Calculated properties

formula & space group & system & functional & remark & formation enthalpy [eV] \\
\hline
SrCu2Sb2 & P4/nmm & neutral antimony monovacancy (5-fold site), pure-element reservoirs, 30-atom supercell & DFT (PBE) & - & 2.44 \\
ordered Ga0.5Al0.5P0.5Sb0.5 & P3m1 & neutral antisite phosphorus on the gallium sublattice, pure-element reservoirs, 36-atom supercell & DFT-LDA & doubtful: it includes the strain energy of another functional's geometry & 1.97 \\
Ga4AlPAs4 & Cm & neutral P-on-As antisite (site 4 of 4), 30-atom cell, from the pure elements & PBEsol+D3(BJ) & doubtful: it includes the strain energy of another functional's geometry & -0.12 \\
cesium calcium hydride & R-3m & neutral hydrogen monovacancy, biaxial ε_∥ = -1%, (111) plane in the ordered lattice's basis, cell size 45 atoms, μ_i at pure-element values & DFT (PBE) & doubtful: it includes the strain energy of another functional's geometry & 1.25 \\